DFT results

crystal & symmetry & case & theory & remark & surface energy σ [J/m2] \\
\hline
NiPtCo$_2$Fe$_2$ & P$\bar{3}$m1, no. 164 & (10$\bar{1}$0) facet, 10.5 Å thick & HSEsol & doubtful: it includes the strain energy of another functional's geometry & 2.3 \\
GaCsP & Immm, no. 71 & (100) facet, 3.8 Å thick & GGA-PBEsol & - & 0.5 \\
Pt$_3$IrSb$_8$ & R$\bar{3}$, no. 148 & (0001) facet, 3.7 Å thick & r²SCAN & - & 0.7 \\
ScAgSe2 & P-3m1 & (10-10) surface, 10.0 Å film & r²SCAN & - & 0.6 \\